Computed values

When the (001) facet of rutile germanium oxide (8.7 Å film) is calculated with MACE-MPA-0 (machine-learned potential), the surface energy is 1.80 J/m².